Computed values

CoPd4 (I4/m, tetragonal), AFM, alternating (110) planes by r2SCAN (remark: doubtful: it includes the strain energy of another functional's geometry) → energy relative to the ferromagnetic start 297.2 meV per Co atom
RbCoBiCl6 (P312, trigonal), spin polarization neglected by r2SCAN → energy relative to the ferromagnetic start 1195 meV per Co atom
MgLa2Co2 (Cmmm, orthorhombic), spin polarization neglected by optB88-vdW (remark: doubtful: it includes the strain energy of another functional's geometry) → energy relative to the ferromagnetic start 14.55 meV per Co atom
CoPt4 (I4/mmm, tetragonal), spin polarization neglected by PBEsol (remark: doubtful) → energy relative to the ferromagnetic start 308.7 meV per Co atom
Pd4Co5 (I4/mmm, tetragonal), spin polarization neglected by r²SCAN+SOC (remark: doubtful: it includes the strain energy of another functional's geometry) → energy relative to the ferromagnetic start 764.5 meV per Co atom
WCo2 (Fd-3m, cubic), spin polarization neglected by AM05 (remark: doubtful: it includes the strain energy of another functional's geometry) → energy relative to the ferromagnetic start -0.03 meV per Co atom
LaCoGe (P4/nmm, tetragonal), spin polarization neglected by HSE06 (remark: doubtful: it includes the strain energy of another functional's geometry) → energy relative to the ferromagnetic start 505.1 meV per Co atom
TaCo4Au (F-43m, cubic), spin polarization neglected by RPA@PBEsol (remark: doubtful: it includes the strain energy of another functional's geometry) → energy relative to the ferromagnetic start 68.57 meV per Co atom
WCo2Pt (I-4m2, tetragonal), AFM, alternating (100) planes by OFR2 (remark: doubtful: it includes the strain energy of another functional's geometry) → energy relative to the ferromagnetic start 58.95 meV per Co atom
Co5Ga (Cmmm, orthorhombic), spin polarization neglected by MS0 (remark: doubtful: it includes the strain energy of another functional's geometry) → energy relative to the ferromagnetic start 442.4 meV per Co atom
CoGeO3 (R32, rhombohedral), spin polarization neglected by BEEF-vdW (remark: doubtful: it includes the strain energy of another functional's geometry) → energy relative to the ferromagnetic start 608.5 meV per Co atom
PbCoS2 (P4/nmm, tetragonal), AFM, alternating (110) planes by r2SCAN (remark: doubtful: it includes the strain energy of another functional's geometry) → energy relative to the ferromagnetic start -55.30 meV per Co atom
PtCo3Ga4 (R3, rhombohedral), spin polarization neglected by RPA@PBEsol (remark: doubtful: it includes the strain energy of another functional's geometry) → energy relative to the ferromagnetic start 29.42 meV per Co atom
CoGaB2O6 (R-3, rhombohedral), AFM, alternating (10-10) planes by r2SCAN (remark: doubtful: it includes the strain energy of another functional's geometry) → energy relative to the ferromagnetic start 263.2 meV per Co atom
Co6N (P-31m, trigonal), spin polarization neglected by RPA@PBEsol (remark: doubtful: it includes the strain energy of another functional's geometry) → energy relative to the ferromagnetic start 215.2 meV per Co atom
Y3CoGaS7 (P63, hexagonal), spin polarization neglected by SOGGA (remark: doubtful: it includes the strain energy of another functional's geometry) → energy relative to the ferromagnetic start -244.5 meV per Co atom
NbAl2Co (I4/mmm, tetragonal), spin polarization neglected by WC (remark: doubtful: it includes the strain energy of another functional's geometry) → energy relative to the ferromagnetic start 10.73 meV per Co atom
Sc3HfCo4 (Pmmm, orthorhombic), AFM, alternating (100) planes by GAM (remark: doubtful: it includes the strain energy of another functional's geometry) → energy relative to the ferromagnetic start 27.24 meV per Co atom
Co8BC3 (C2/m, monoclinic), spin polarization neglected by HSE12 (remark: doubtful: it includes the strain energy of another functional's geometry) → energy relative to the ferromagnetic start 502.8 meV per Co atom
ZrPt5Co2 (I4/mmm, tetragonal), spin polarization neglected by HSE12s (remark: doubtful: it includes the strain energy of another functional's geometry) → energy relative to the ferromagnetic start 2944 meV per Co atom
CoAu3In3Sn (Pmm2, orthorhombic), AFM, alternating (001) planes by r2SCAN (remark: doubtful: it includes the strain energy of another functional's geometry) → energy relative to the ferromagnetic start -6.83 meV per Co atom
LaCoPtSi2 (P4/nmm, tetragonal), AFM, alternating (100) planes by PBEsol → energy relative to the ferromagnetic start 20.14 meV per Co atom
CoAl6 (R-3m, rhombohedral), AFM, alternating (0001) planes by r2SCAN (remark: doubtful: it includes the strain energy of another functional's geometry) → energy relative to the ferromagnetic start 17.38 meV per Co atom
Co3Al2Si (P4/mmm, tetragonal), AFM, alternating (100) planes by mBEEF (remark: doubtful: it includes the strain energy of another functional's geometry) → energy relative to the ferromagnetic start 26.80 meV per Co atom
Co5Pd2 (Immm, orthorhombic), AFM, alternating (110) planes by GAM (remark: doubtful: it includes the strain energy of another functional's geometry) → energy relative to the ferromagnetic start 336.2 meV per Co atom
CoAg (R-3m, rhombohedral), spin polarization neglected by HSE06 (remark: doubtful: it includes the strain energy of another functional's geometry) → energy relative to the ferromagnetic start 1698 meV per Co atom
TaCo8 (I4/mmm, tetragonal), spin polarization neglected by HSE06 (remark: doubtful: it includes the strain energy of another functional's geometry) → energy relative to the ferromagnetic start 907.4 meV per Co atom
CoGa2O6 (Pnnm), no spin by BEEF-vdW (remark: doubtful: it includes the strain energy of another functional's geometry) → energy relative to the ferromagnetic start 420.3 meV per Co atom
Hf2Co6C (Fm-3m, cubic), AFM, alternating (111) planes by r2SCAN (remark: doubtful: it includes the strain energy of another functional's geometry) → energy relative to the ferromagnetic start 33.47 meV per Co atom
BaCoC2O6 (R-3m, rhombohedral), spin polarization neglected by r²SCAN+rVV10 (remark: doubtful: it includes the strain energy of another functional's geometry) → energy relative to the ferromagnetic start 1174 meV per Co atom
La2CoO4 (Cmce, orthorhombic), spin polarization neglected by TM (remark: doubtful: it includes the strain energy of another functional's geometry) → energy relative to the ferromagnetic start 341.9 meV per Co atom
La3CoInS7 (P63, hexagonal), spin polarization neglected by PBEsol (remark: doubtful: the cells may differ in a second way, such as a distortion that only some of them made, so their differences needn't come from the stated change) → energy relative to the ferromagnetic start 122.7 meV per Co atom